First-principles data

Rb(O2)F2 in P-1 / r2SCAN+rVV10 shifted to the HSE06 gap / principal refractive index at 589 nm (42° from a): 1.39 / n (λ = 589 nm, E at 40° to b): 1.72 / refractive index at 589 nm at 37° to the c axis: 4.44
Ba3CeNp2O9 in P-3m1 / r2SCAN shifted to the HSE06 gap / n_⊥c (λ = 589 nm): 2.24 / index of refraction along c at a wavelength of 589 nm: 2.27
Sc₄O₄Se₃ in Amm2 / r2SCAN shifted to the HSE06 gap / refractive index at 589 nm: 4.35
RuOBrCl in Imm2 / r2SCAN+rVV10 shifted to the HSE06 gap / refractive index at 589 nm: 6.81
BaPdO(AsO₄) in C2/c / r2SCAN shifted to the HSE06 gap / refractive index at 589 nm: 1.62
Ag3Bi3NpS8 in R-3m / r2SCAN shifted to the HSE06 gap / n_⊥c (λ = 589 nm): 3.91 / index of refraction along c at a wavelength of 589 nm: 3.49
AuS₂Cl₂ in P1̄ / r2SCAN+rVV10 shifted to the HSE06 gap / refractive index at 589 nm: 2.36
CsHgCdF6 in C2/m / r2SCAN shifted to the HSE06 gap / refractive index at 589 nm: 1.88
Tl2NpW3O12 in R-3m / r2SCAN shifted to the HSE06 gap / n_⊥c (λ = 589 nm): 2.29 / index of refraction along c at a wavelength of 589 nm: 2.43
Ca₅BiP₂ in I4/mcm / r2SCAN+rVV10 shifted to the HSE06 gap / n_⊥c (λ = 589 nm): 3.29 / index of refraction along c at a wavelength of 589 nm: 3.22
Na₃Cr₂NpSe₆ in C2/m / r2SCAN shifted to the HSE06 gap / refractive index along the b axis at 589 nm: 2.33 / principal refractive index at 589 nm (18° from a): 2.55 / refractive index at 589 nm at 37° to the c axis: 2.54
Ra2DyCu2CoO7 in Pmmm / r2SCAN+U shifted to the HSE06 gap / refractive index n_a at 589 nm: 3.09 / refractive index along the b axis at 589 nm: 3.44 / index of refraction along c at a wavelength of 589 nm: 2.50
Cs₅N₂I₄ in P2/m / r2SCAN+rVV10 shifted to the HSE06 gap / principal refractive index at 589 nm (32° from a): 1.89 / refractive index at 589 nm at 30° to the c axis: 1.90
VS₃O₉ in Cc / r2SCAN+U shifted to the HSE06 gap / refractive index at 589 nm: 0.53
Rb6Cl5 in C2/m / r2SCAN+rVV10 shifted to the HSE06 gap / refractive index n_a at 589 nm: 1.15 / RI (λ = 589 nm, ⊥ ab plane): 1.43 / refractive index along the b axis at 589 nm: 1.56
Li₂V₂SeS₃ in P3m1 / r2SCAN shifted to the HSE06 gap / refractive index at 589 nm: 3.04 / Δn(λ → ∞): 0.972 / birefringence Δn at 589 nm: 1.006